Computed values

* the gas-phase dissociation Hf(OH) → Hf + OH: B2GP-PLYP-D3(BJ)//ωB97X-D3(BJ) (remark: not checked against measurements; an atom's spin-orbit lowering may be too small) bond dissociation energy at 0 K 5.68 eV
* an adlayer of dmbd on Al-terminated RuAl(100), 1.07 nm² cell, dmbd: 2,3-dimethylbutadiene: rev-vdW-DF2 (remark: not checked against measurements; a forced packing, past saturation) mean adsorption energy per adsorbate (negative if bound) (3.7 per nm²) -0.95 eV, mean adsorption energy per adsorbate (negative if bound) (4.7 per nm²) -0.48 eV
* Chevrel-phase YMo₆S₈ [R-3], r2SCAN lattice parameters and atomic positions: LAK + Boltzmann transport with a constant mean free path (remark: not checked against measurements) transverse orbital magnetoresistance Δρ/ρ (averaged over three axes, with field times mean free path at 100 T nm) 1.2 %, transverse orbital magnetoresistance Δρ/ρ (averaged over three axes, with field times mean free path at 1000 T nm) 29 %, longitudinal orbital magnetoresistance Δρ/ρ (averaged over three axes, with field times mean free path at 100 T nm) 0.46 %, longitudinal orbital magnetoresistance Δρ/ρ (averaged over three axes, with field times mean free path at 1000 T nm) 15 %
* CH₃C(CH₂)CH₃ on Si-terminated TaSi₂(10-12): RPBE//rev-vdW-DF2 (remark: the same calculation in rev-vdW-DF2 missed its lab check) adsorption energy (negative if bound) 0.15 eV, formation energy (against CH4(g) and H2(g)) 3.83 eV
* gas-phase dissociation Si(NH2)(OMe) → Si(NH2) + OCH3: ωB97M-V//ωB97X-D3(BJ) (remark: not checked against measurements) bond dissociation energy at 0 K 4.63 eV
* wurtzite GaN with Be on 4.17% of the cation sites and Sn on 4.17% of the cation sites, stress-free, one quasi-random Ga44Be2Sn2N48 cell, single domain: GGA-PBEsol (remark: not checked against measurements) elastic constant C11 338 GPa, elastic constant C12 125 GPa, elastic constant C13 92 GPa, elastic constant C33 374 GPa, elastic constant C44 90 GPa
* an O vacancy near the interface of amorphous Al2O3 on amorphous In3GaZn2O8, 2.4 Å into the amorphous In3GaZn2O8 from interface 2, total charge 0, reaction: the O vacancy + H2 → 2 H on its cations: HISS (remark: one path at one site in one model; not checked against measurements) energy of the initial state relative to the neutral site alone and H2 in the gas 0.64 eV, energy of the transition state relative to the neutral site alone and H2 in the gas 2.32 eV, energy of the final state relative to the neutral site alone and H2 in the gas 0.83 eV
* bare (0001) face of cobalt, bis(cyclopentadienyl)cobalt adsorbed, 0.84 nm² of surface per supercell: optB88-vdW//r²SCAN+rVV10 (remark: not checked against measurements; crowded by its periodic images; the adsorbed molecule has a nearly broken bond) molecular adsorption energy (negative if bound) -1.39 eV
* Cu_i in amorphous Ta₃N₅, charge: +1, configurational average over supercells: PBEsol on r²SCAN geometries (remark: not checked against measurements; a learned potential made the glass; a lower path may be missing) barrier to migrate 10 Å from its lowest site 1.53 eV
* zb-Al₀.₇₅Sc₀.₂₅N:Y with Y on 8.33% of cation sites, fully relaxed, single Al₃₂Sc₁₂Y₄N₄₈ SQS: LDA (remark: not checked against measurements) lattice constant a 4.525 Å
* w-Al₀.₇₅Sc₀.₂₅N with 6.25% O on the anion sublattice and 2.08% compensating vacancies on the cation sublattice, (0001) film, -2% biaxial strain, one Al₃₅Sc₁₂N₄₅O₃ SQS: r²SCAN (remark: not checked against measurements) lattice constant a 3.160 Å, lattice constant c 5.101 Å
* cleavage of adsorbed SiHN(C(CH₃)(NCH₃))(CH₃) into surface-bound N,N'-dimethylacetamidinate and SiH on the silicon-terminated (011) face of IrSi (axes chosen so that b < a < c), Me-amd: N,N'-dimethylacetamidinate: harmonic transition-state theory on rev-vdW-DF2 (remark: this method missed its lab check on barriers; the saddle has no imaginary mode on a rigid slab) log10 of the forward rate constant in s⁻¹ (200 °C) 4.1, log10 of the forward rate constant in s⁻¹ (300 °C) 5.5, log10 of the forward rate constant in s⁻¹ (400 °C) 6.5, log10 of the backward rate constant in s⁻¹ (300 °C, per site at unit coverages) 8.7
* Sn at the Σ19 (116)[1-10] symmetric tilt grain boundary in bcc Mo, most stable site, one solute atom per 0.61 nm²: r²SCAN shortest Sn-Mo distance from the solute 2.73 Å, Bader charge of the Sn solute -0.11 e, Voronoi volume of the Sn solute 20.8 Å³
* an isolated pair of neutral Be and Zr atoms, lowest electronic state found: scalar-relativistic r²SCAN energy of the next electron configuration found above the lowest (0.1 Å apart) 0.15 eV, energy of the next electron configuration found above the lowest (0.15 Å apart) 0.04 eV, energy of the next electron configuration found above the lowest (0.2 Å apart) 0.13 eV, energy of the next electron configuration found above the lowest (0.25 Å apart) 0.06 eV, energy of the next electron configuration found above the lowest (0.3 Å apart) 0.83 eV, energy of the next electron configuration found above the lowest (0.35 Å apart) 0.83 eV
* monoclinic HfZrO₄ [Pc], nitrogen at an interstitial site, polar orthorhombic polymorph, (001) planes occupied alternately by hafnium and zirconium, defect of net charge -1 at the oxygen position 2.04 to 2.16 Å from 2 Zr and 2.13 Å from 1 Hf: r²SCAN (remark: such values missed their lab check, which had only other elements) initial-state Zr 3d binding-energy shift from the perfect crystal (one atom 2.0 Å from the defect's centre) -0.24 eV, initial-state Zr 3d binding-energy shift from the perfect crystal (one atom 2.1 Å from the defect's centre) -0.18 eV
* amorphous SiO₂ with an areal OH density of 4.1 groups/nm², reaction O-H* + O-WCl4* → (O)2WCl3* + HCl (later ligand exchange; following O-H* + WCl5 → O-WCl4* + HCl; the grafted W is bonded to one O and one OH of the surface), slab model with a 1.45 nm² lateral cell: r²SCAN+rVV10 (remark: one patch of a glass that a learned potential made) Bader charge of the reacting W atom at the transition state 2.56 e, Bader charge of the reacting Cl atom at the transition state -0.51 e
* monoclinic HfO₂, titanium replacing hafnium, charge-state-specific ground-state geometry: HSEsol (remark: the supercell may bias an open shell's anisotropy; not checked against measurements) lowest principal value of the elastic dipole (positive if it expands the crystal) (charge +1, Fermi level at the valence band top) -11.8 eV, middle principal value of the elastic dipole (positive if it expands the crystal) (charge +1, Fermi level at the valence band top) -7.1 eV, highest principal value of the elastic dipole (positive if it expands the crystal) (charge +1, Fermi level at the valence band top) -5.5 eV
* clean α-Al₂O₃(0001) surface, surface Al atom (bonded to 6 O; 0.7 Å below the adsorbate-free surface's top heavy atom) beside reacted SiH3Cl (split into SiH3 (on O) and Cl (on Al)), surface coverage 0.73 nm⁻²: r²SCAN+rVV10 (remark: other products may be lower) shortest bond length Al-O 1.73 Å, longest bond length Al-O 2.11 Å
* gas-phase reaction InMe2(tBu) → InMe2 + tBu: PBE0-D3(BJ) In-C distance to the leaving ligand in the reactant 2.205 Å, total Wiberg-Mayer bond order to the leaving ligand 0.76, relaxed force constant of the bond that breaks 162 N/m, Bader charge on the leaving ligand in the reactant -0.39 e, electronic dissociation energy to unrelaxed fragments 245 kJ/mol
* second transition state of water attack on the SiGe model cluster Ge(SiH₃)₂F-SiH₃ in aqueous solution (Ge–Si cleavage pathway), 3 further explicit waters, in pure water, associative path; at this point: Ge-Si breaks and 2 H transfers: ωB97M-V/SMD//B3LYP-D4 Ge-Si Wiberg bond order (bond to the leaving group) 0.03, intrinsic atomic orbital charge on the central Ge 0.88 e, intrinsic atomic orbital charge on the leaving Si -0.18 e
* an intermediate of the gas-phase reaction Hf(CH3O)3Cp + Si(NH2)4 → Hf(CH3O)3(NH2) + Si(NH2)3(cyclo[CHCHCHCHCH]), singlet, with both the old and the new bonds; second reactant: a molecular model of an amino group; surface modeled: silicon nitride: ωB97X-D3(BJ) Si-C distance (bond that the reaction forms) 1.97 Å, Si-C Mayer bond order (bond that the reaction forms) 0.84
* interstitial carbon in the asymmetric Σ75 52.2° grain boundary (3 -4 0)/(2 -11 10) of body-centred cubic tungsten, ML-potential energy ranking 17 of 135 (1 = lowest energy), solute loading 0.66 atoms per nm²: r²SCAN + Landauer transport (remark: this method missed its lab check on pure metals' clean boundaries) specific resistance added to the clean boundary's -0.005 fΩ m², specific resistance 1.62 fΩ m², mean electron reflection probability (incident from the (3 -4 0) grain) 56.7 %, mean electron reflection probability (incident from the (2 -11 10) grain) 57.1 %, Landauer conductance per area 0.3513 ×10¹⁵ S/m²
* C15 Al₂Sc: r²SCAN + spin-orbit coupling (remark: not checked against measurements) ballistic conductance per area (across the (001) plane) 0.527 ×10¹⁵ S/m², ballistic conductance per area (across the (110) plane) 0.543 ×10¹⁵ S/m², ballistic conductance per area (across the (111) plane) 0.543 ×10¹⁵ S/m², ballistic conductance per area (mean over all planes) 0.541 ×10¹⁵ S/m²
* gaseous RuH(CO)4, name: tetracarbonylhydridoruthenium: r²SCAN-D4//ωB97X-D3(BJ) (remark: not checked against measurements) vertical ionization energy 7.97 eV, adiabatic ionization energy 7.20 eV, vertical electron affinity 2.04 eV, adiabatic electron affinity 2.71 eV, anion vertical detachment energy 3.52 eV
* Cu/1H-WS₂ free-standing monolayer with two adjacent top-face S monovacancies (one Cu atom): r²SCAN+rVV10 (remark: not checked against measurements) barrier to pass through the sheet from where it lands (from above) 4.19 eV, barrier to pass through the sheet from where it lands (from below) 3.02 eV
* S–Br pair (neutral atoms, isolated), lowest electronic state found, head-on collision, vs. center-of-mass energy: scalar-relativistic Hartree-Fock (remark: not checked against measurements) distance of closest approach (at 1000 eV) 0.520 Å, distance of closest approach (at 3000 eV) 0.3433 Å
* surface-hydroxylated m-ZrO₂(-111) (4.5 OH_br/nm²), C atom (in C5HF6O2; bonded to 3 F and C; one of 2 alike) of reacted hexafluoroacetylacetone (enol) (split into C5HF6O2 (on Zr) and H (on O)), surface coverage 0.75 nm⁻²: r²SCAN ΔSCF on r²SCAN+rVV10 geometries (remark: its lab check passed, but had no case like this; other products may be lower) core-level C 1s binding energy (from the vacuum level of the adsorbate-free surface, calibrated to one measured line) 297.45 eV
* a shorted capacitor of wurtzite Al0.75Sc0.25N (0001) between Co(0001) electrodes, 8 cation planes thick, ordered alloy with zigzag chains of the rarer cation, hcp Co strained to fit the film, abrupt single-domain model: LDA on r²SCAN+rVV10 geometries (remark: not checked against measurements; an electrode reconstructed) out-of-plane electric field in the film (negative if it opposes the polarization) 1.4 MV/cm
* a-InGaZnO₄ model prepared by cooling at 270 K/ps, O atom (bonded to 2 In and 2 Zn; 3.07 Å from the defect) at interstitial H (charge -1; as a hydroxyl; nearest metals Zn at 2.2 Å, Zn at 2.3 Å, In at 2.5 Å, In at 2.6 Å and In at 2.7 Å): r²SCAN (remark: not checked against measurements; a learned potential made the glass; metals trap two of the electrons, and in HSE06 such forms are almost never as stable as charge +1; includes a lasting rearrangement of the glass; without the cell's charged background, about 0.2 eV higher per unit of positive charge; with the core hole its sign may differ) initial-state O 1s binding-energy shift (relative to its element's mean in the defect-free film) 0.29 eV, initial-state O 1s binding-energy shift (relative to the same atom without the defect) 0.27 eV
* H at the coincidence interface of Mo(110) with TiN(001), one solute atom per 0.84 nm², matched at 12:10 surface cells, rotated by 26.2°, TiN strained by -1.9% and -4.1%: r²SCAN (remark: this method missed its lab check; an idealized interface, with no sites tried inside the TiN; the fracture surfaces are metastable) Rice-Wang change in the work of separation per solute atom (negative if embrittling) (solute on the TiN fracture surface) 0.49 eV, change in the work of separation per area (solute on the TiN fracture surface) 0.09 J/m²
* pristine Si(001)(2×1), band of the rock of GeH3 bonded to Ge (2 modes per cell) at the reacting site after the step GeH4(g) → GeH3* + H* (at neighbouring atoms of two dimers in one row (bare Ge and bare Ge)), computational cell 2.4 nm² in area: GGA-PBEsol (remark: not checked against measurements; the product may have lower forms) infrared intensity (per cell, field normal to the surface) 0.3 km/mol
* amorphous In-Ga-Zn oxide (In:Ga:Zn = 1:2:1), Ga atom (neighbours O at 1.82, 1.84, 1.86 and 1.89 Å; nearest metal Ga at 3.07 Å; 4.44 Å from the defect) at an O vacancy (charge +1; the missing O was bonded to 1 In and 2 Ga; nearest metals Ga at 1.7 Å, In at 1.8 Å, Ga at 2.8 Å, Zn at 3.3 Å and Ga at 3.4 Å): HSE06 on r²SCAN geometries (remark: a learned potential made the glass; this form is never the stable one in HSE06) net s spin on the atom (in its PAW sphere) 0.002 electrons, net p spin on the atom (in its PAW sphere) 0.002 electrons, net d spin on the atom (in its PAW sphere) 0.001 electrons